Computed values

Within r2SCAN, Mo2CoNi [Pmm2, no. 25] is found to have a mean Bader basin volume (Mo) of 13.9 Å³, a mean Bader basin volume (Co) of 11.9 Å³ and a mean Bader basin volume (Ni) of 11.9 Å³. Within r2SCAN, TaMoCo4 [F-43m] is found to have a mean Bader basin volume (Ta) of 14.0 Å³, a mean Bader basin volume (Mo) of 15.4 Å³ and a mean Bader basin volume (Co) of 11.6 Å³. Within r2SCAN+U, Pb2V3O9 [P1, no. 1] is found to have a mean Bader basin volume (Pb) of 20.8 Å³, a mean Bader basin volume (V) of 7.3 Å³ and a mean Bader basin volume (O) of 14.2 Å³. YPdSi [Imm2, no. 44] was studied in r2SCAN, where its mean Bader basin volume (Y) equals 14.8 Å³, its mean Bader basin volume (Pd) equals 22.1 Å³ and its mean Bader basin volume (Si) equals 19.4 Å³.